First-principles data

wurtzite-structure GaN containing 8.33 at.% zinc and 8.33 at.% silicon relative to total cations, (0001) film at +2% biaxial strain, one quasi-random Ga40Zn4Si4N48 cell, single domain / LDA (remark: not checked against measurements) / elastic stiffness coefficient c11 (Voigt notation) 326 GPa / elastic stiffness coefficient c12 (Voigt notation) 107 GPa / elastic stiffness coefficient c13 (Voigt notation) 94 GPa / elastic stiffness coefficient c33 (Voigt notation) 359 GPa / elastic stiffness coefficient c44 (Voigt notation) 97 GPa
ZrO₂ (polar orthorhombic, No. 29) doped with Y and Nb on 6.25% and 6.25% of the cation sites respectively, stress-free, one quasi-random Zr28Y2Nb2O64 cell, single domain, axis 1 the long one and 3 along the polarization as counted from fluorite / r2SCAN (remark: not checked against measurements) / elastic stiffness coefficient c11 (Voigt notation) 331 GPa / elastic stiffness coefficient c22 (Voigt notation) 376 GPa / elastic stiffness coefficient c33 (Voigt notation) 369 GPa / elastic stiffness coefficient c23 (Voigt notation) 122 GPa / elastic stiffness coefficient c13 (Voigt notation) 96 GPa / elastic stiffness coefficient c12 (Voigt notation) 125 GPa
polar orthorhombic ZrO₂ (space group Pca2_1) with 3.12% of the cations replaced by Ga and 1.56% of the anions replaced by F, stress-free, one quasi-random Zr31GaO63F cell, single domain, axis 1 the long one and 3 along the polarization as counted from fluorite / HSE06 (remark: not checked against measurements) / elastic stiffness coefficient c11 (Voigt notation) 327 GPa / elastic stiffness coefficient c22 (Voigt notation) 394 GPa / elastic stiffness coefficient c33 (Voigt notation) 397 GPa / elastic stiffness coefficient c23 (Voigt notation) 129 GPa / elastic stiffness coefficient c13 (Voigt notation) 94 GPa / elastic stiffness coefficient c12 (Voigt notation) 123 GPa
wurtzite Al0.67Sc0.33N with Y on 16.7% of the cation sites, stress-free, one quasi-random Al24Sc16Y8N48 cell, single domain / PBEsol (remark: not checked against measurements) / elastic stiffness coefficient c11 (Voigt notation) 246 GPa / elastic stiffness coefficient c12 (Voigt notation) 149 GPa / elastic stiffness coefficient c13 (Voigt notation) 128 GPa / elastic stiffness coefficient c33 (Voigt notation) 147 GPa / elastic stiffness coefficient c44 (Voigt notation) 93 GPa
HfO₂ (polar orthorhombic, No. 29) doped with Sc and Nb on 3.12% and 3.12% of the cation sites respectively, stress-free, one quasi-random Hf30ScNbO64 cell, single domain, axis 1 the long one and 3 along the polarization as counted from fluorite / r²SCAN+rVV10 (remark: not checked against measurements) / elastic stiffness coefficient c11 (Voigt notation) 405 GPa / elastic stiffness coefficient c22 (Voigt notation) 415 GPa / elastic stiffness coefficient c33 (Voigt notation) 404 GPa / elastic stiffness coefficient c23 (Voigt notation) 133 GPa / elastic stiffness coefficient c13 (Voigt notation) 117 GPa / elastic stiffness coefficient c12 (Voigt notation) 155 GPa
B-substituted wurtzite Al₀.₆₇Sc₀.₃₃N (4.17% cation-site substitution), stress-free, one quasi-random Al30Sc16B2N48 cell, single domain / r²SCAN+rVV10 (remark: not checked against measurements) / elastic stiffness coefficient c11 (Voigt notation) 301 GPa / elastic stiffness coefficient c12 (Voigt notation) 149 GPa / elastic stiffness coefficient c13 (Voigt notation) 133 GPa / elastic stiffness coefficient c33 (Voigt notation) 207 GPa / elastic stiffness coefficient c44 (Voigt notation) 104 GPa
wurtzite GaN with Ti on 12.5% of the cation sites and compensating vacancies on 4.17% of the cation sites, stress-free, one quasi-random Ga40Ti6N48 cell, single domain / r²SCAN+rVV10 (remark: not checked against measurements) / elastic stiffness coefficient c11 (Voigt notation) 317 GPa / elastic stiffness coefficient c12 (Voigt notation) 130 GPa / elastic stiffness coefficient c13 (Voigt notation) 101 GPa / elastic stiffness coefficient c33 (Voigt notation) 320 GPa / elastic stiffness coefficient c44 (Voigt notation) 83 GPa
La,Al-codoped polar orthorhombic (Pca2_1) HfO₂ with La on 6.25% and Al on 6.25% of the cation sites and compensating vacancies on 3.12% of the O sites, stress-free, one quasi-random Hf28La2Al2O62 cell, single domain, axis 1 the long one and 3 along the polarization as counted from fluorite / PBEsol (remark: not checked against measurements; the polar phase is strongly distorted) / elastic stiffness coefficient c11 (Voigt notation) 298 GPa / elastic stiffness coefficient c22 (Voigt notation) 347 GPa / elastic stiffness coefficient c33 (Voigt notation) 357 GPa / elastic stiffness coefficient c23 (Voigt notation) 123 GPa / elastic stiffness coefficient c13 (Voigt notation) 98 GPa / elastic stiffness coefficient c12 (Voigt notation) 118 GPa
wurtzite AlN with Lu on 8.33% of the cation sites, (0001) film at -3% biaxial strain, one quasi-random Al44Lu4N48 cell, single domain / LDA (remark: not checked against measurements) / elastic stiffness coefficient c11 (Voigt notation) 402 GPa / elastic stiffness coefficient c12 (Voigt notation) 182 GPa / elastic stiffness coefficient c13 (Voigt notation) 131 GPa / elastic stiffness coefficient c33 (Voigt notation) 400 GPa / elastic stiffness coefficient c44 (Voigt notation) 89 GPa
polar orthorhombic (Pca21) Hf0.5Zr0.5O2 with Sn on 12.5% of the cation sites, stress-free, one quasi-random Hf14Zr14Sn4O64 cell, single domain, axis 1 the long one and 3 along the polarization as counted from fluorite / PBEsol (remark: not checked against measurements) / elastic stiffness coefficient c11 (Voigt notation) 301 GPa / elastic stiffness coefficient c22 (Voigt notation) 372 GPa / elastic stiffness coefficient c33 (Voigt notation) 357 GPa / elastic stiffness coefficient c23 (Voigt notation) 116 GPa / elastic stiffness coefficient c13 (Voigt notation) 76 GPa / elastic stiffness coefficient c12 (Voigt notation) 119 GPa
Ce-doped polar orthorhombic HfO₂ (Pca2₁) with Ce on 6.25% of cation sites, (111) film at +1% biaxial strain, one quasi-random Hf30Ce2O64 cell, single domain, axis 1 the long one and 3 along the polarization as counted from fluorite / r2SCAN (remark: not checked against measurements) / elastic stiffness coefficient c11 (Voigt notation) 330 GPa / elastic stiffness coefficient c22 (Voigt notation) 396 GPa / elastic stiffness coefficient c33 (Voigt notation) 390 GPa / elastic stiffness coefficient c23 (Voigt notation) 126 GPa / elastic stiffness coefficient c13 (Voigt notation) 93 GPa / elastic stiffness coefficient c12 (Voigt notation) 125 GPa
wurtzite-structure AlN with 6.25% anion-site occupancy by oxygen and 2.08% charge-compensating metal-site vacancies, (0001) film at +2% biaxial strain, Al47N45O3 cell, single domain / LDA (remark: not checked against measurements) / elastic stiffness coefficient c11 (Voigt notation) 345 GPa / elastic stiffness coefficient c12 (Voigt notation) 111 GPa / elastic stiffness coefficient c13 (Voigt notation) 109 GPa / elastic stiffness coefficient c33 (Voigt notation) 290 GPa / elastic stiffness coefficient c44 (Voigt notation) 118 GPa
Hf₀.₅Zr₀.₅O₂:Er (Pca2₁, 6.25% cation-site substitution, 1.56% of O sites vacant for charge balance), (001) film at -2% biaxial strain, one quasi-random Hf15Zr15Er2O63 cell, single domain, axis 1 the long one and 3 along the polarization as counted from fluorite / r2SCAN (remark: not checked against measurements) / elastic stiffness coefficient c11 (Voigt notation) 427 GPa / elastic stiffness coefficient c22 (Voigt notation) 396 GPa / elastic stiffness coefficient c33 (Voigt notation) 416 GPa / elastic stiffness coefficient c23 (Voigt notation) 147 GPa / elastic stiffness coefficient c13 (Voigt notation) 136 GPa / elastic stiffness coefficient c12 (Voigt notation) 192 GPa
ZrO₂ (polar orthorhombic, No. 29) doped with Y and Ta on 6.25% and 6.25% of the cation sites respectively, stress-free, one quasi-random Zr28Y2Ta2O64 cell, single domain, axis 1 the long one and 3 along the polarization as counted from fluorite / LDA (remark: not checked against measurements) / elastic stiffness coefficient c11 (Voigt notation) 394 GPa / elastic stiffness coefficient c22 (Voigt notation) 389 GPa / elastic stiffness coefficient c33 (Voigt notation) 366 GPa / elastic stiffness coefficient c23 (Voigt notation) 133 GPa / elastic stiffness coefficient c13 (Voigt notation) 128 GPa / elastic stiffness coefficient c12 (Voigt notation) 164 GPa
wurtzite AlN with Mg on 33.3% of the cation sites and Ta on 16.7% of the cation sites, stress-free, one quasi-random Al24Mg16Ta8N48 cell, single domain / r2SCAN (remark: not checked against measurements) / elastic stiffness coefficient c11 (Voigt notation) 282 GPa / elastic stiffness coefficient c12 (Voigt notation) 127 GPa / elastic stiffness coefficient c13 (Voigt notation) 109 GPa / elastic stiffness coefficient c33 (Voigt notation) 152 GPa / elastic stiffness coefficient c44 (Voigt notation) 94 GPa
polar orthorhombic Hf₀.₅Zr₀.₅O₂ (space group Pca2₁), (011) film at -1% biaxial strain, one quasi-random Hf16Zr16O64 cell, single domain, axis 1 the long one and 3 along the polarization as counted from fluorite / r²SCAN+rVV10 (remark: not checked against measurements) / elastic stiffness coefficient c11 (Voigt notation) 428 GPa / elastic stiffness coefficient c22 (Voigt notation) 421 GPa / elastic stiffness coefficient c33 (Voigt notation) 400 GPa / elastic stiffness coefficient c23 (Voigt notation) 139 GPa / elastic stiffness coefficient c13 (Voigt notation) 130 GPa / elastic stiffness coefficient c12 (Voigt notation) 172 GPa
vacancy-compensated Zn-doped wurtzite AlN (Zn on 6.25% of cation sites, vacancies on 2.08% of N sites), stress-free, one quasi-random Al45Zn3N47 cell, single domain / LDA (remark: not checked against measurements) / elastic stiffness coefficient c11 (Voigt notation) 364 GPa / elastic stiffness coefficient c12 (Voigt notation) 138 GPa / elastic stiffness coefficient c13 (Voigt notation) 110 GPa / elastic stiffness coefficient c33 (Voigt notation) 338 GPa / elastic stiffness coefficient c44 (Voigt notation) 104 GPa
Hf₀.₅Zr₀.₅O₂:Yb (Pca2₁, 6.25% cation-site substitution, 1.56% of O sites vacant for charge balance), stress-free, one quasi-random Hf15Zr15Yb2O63 cell, single domain, axis 1 the long one and 3 along the polarization as counted from fluorite / LDA (remark: not checked against measurements) / elastic stiffness coefficient c11 (Voigt notation) 398 GPa / elastic stiffness coefficient c22 (Voigt notation) 393 GPa / elastic stiffness coefficient c33 (Voigt notation) 383 GPa / elastic stiffness coefficient c23 (Voigt notation) 136 GPa / elastic stiffness coefficient c13 (Voigt notation) 134 GPa / elastic stiffness coefficient c12 (Voigt notation) 167 GPa
B-substituted wurtzite Al₀.₆₇Sc₀.₃₃N (8.33% cation-site substitution), stress-free, one quasi-random Al28Sc16B4N48 cell, single domain / r²SCAN+rVV10 (remark: not checked against measurements) / elastic stiffness coefficient c11 (Voigt notation) 303 GPa / elastic stiffness coefficient c12 (Voigt notation) 153 GPa / elastic stiffness coefficient c13 (Voigt notation) 125 GPa / elastic stiffness coefficient c33 (Voigt notation) 196 GPa / elastic stiffness coefficient c44 (Voigt notation) 98 GPa
wurtzite Al0.75Sc0.25N with In on 2.08% of the cation sites, stress-free, one quasi-random Al35Sc12InN48 cell, single domain / r²SCAN+rVV10 (remark: not checked against measurements) / elastic stiffness coefficient c11 (Voigt notation) 328 GPa / elastic stiffness coefficient c12 (Voigt notation) 147 GPa / elastic stiffness coefficient c13 (Voigt notation) 129 GPa / elastic stiffness coefficient c33 (Voigt notation) 252 GPa / elastic stiffness coefficient c44 (Voigt notation) 103 GPa
Ti-doped polar orthorhombic ZrO₂ (Pca2₁) with Ti on 6.25% of cation sites, (111) film at +1% biaxial strain, one quasi-random Zr30Ti2O64 cell, single domain, axis 1 the long one and 3 along the polarization as counted from fluorite / LDA (remark: not checked against measurements) / elastic stiffness coefficient c11 (Voigt notation) 324 GPa / elastic stiffness coefficient c22 (Voigt notation) 369 GPa / elastic stiffness coefficient c33 (Voigt notation) 360 GPa / elastic stiffness coefficient c23 (Voigt notation) 113 GPa / elastic stiffness coefficient c13 (Voigt notation) 89 GPa / elastic stiffness coefficient c12 (Voigt notation) 119 GPa
ferroelectric Pca21-phase ZrO₂ with uncompensated V_O (4.69% of O sites), stress-free, Zr32O61 cell, single domain, axis 1 the long one and 3 along the polarization as counted from fluorite / r²SCAN+rVV10 (remark: not checked against measurements) / elastic stiffness coefficient c11 (Voigt notation) 366 GPa / elastic stiffness coefficient c22 (Voigt notation) 360 GPa / elastic stiffness coefficient c33 (Voigt notation) 313 GPa / elastic stiffness coefficient c23 (Voigt notation) 112 GPa / elastic stiffness coefficient c13 (Voigt notation) 107 GPa / elastic stiffness coefficient c12 (Voigt notation) 149 GPa
HfO₂ (polar orthorhombic, No. 29) doped with In and Ta on 3.12% and 3.12% of the cation sites respectively, stress-free, one quasi-random Hf30InTaO64 cell, single domain, axis 1 the long one and 3 along the polarization as counted from fluorite / HSE06 (remark: not checked against measurements) / elastic stiffness coefficient c11 (Voigt notation) 366 GPa / elastic stiffness coefficient c22 (Voigt notation) 419 GPa / elastic stiffness coefficient c33 (Voigt notation) 410 GPa / elastic stiffness coefficient c23 (Voigt notation) 133 GPa / elastic stiffness coefficient c13 (Voigt notation) 102 GPa / elastic stiffness coefficient c12 (Voigt notation) 140 GPa
vacancy-compensated HfO₂:Y (space group Pca21, 12.5 at.% Y on a cation basis, 3.12% of O sites empty, dopants filling neighboring cation planes ⊥ c in turn), stress-free, Hf28Y4O62 cell, single domain, axis 1 the long one and 3 along the polarization as counted from fluorite / HSE06 (remark: not checked against measurements; a more distorted form of the stress-free polar phase is lower) / elastic stiffness coefficient c11 (Voigt notation) 352 GPa / elastic stiffness coefficient c22 (Voigt notation) 395 GPa / elastic stiffness coefficient c33 (Voigt notation) 395 GPa / elastic stiffness coefficient c23 (Voigt notation) 131 GPa / elastic stiffness coefficient c13 (Voigt notation) 104 GPa / elastic stiffness coefficient c12 (Voigt notation) 139 GPa